DFT results

We ran rev-vdW-DF2 on Pt(CH3)2Cp adsorbed on Si-terminated PtSi(011) (axes b < a < c) and found that its shortest bond from adsorbate Pt to surface Si is 2.47 Å, its shortest bond from adsorbate Pt to surface Pt is 2.82 Å, its shortest bond from adsorbate C to surface Si is 1.94 Å, its longest Pt-C bond length within the adsorbate is 2.21 Å and its longest C-C bond length within the adsorbate is 1.56 Å.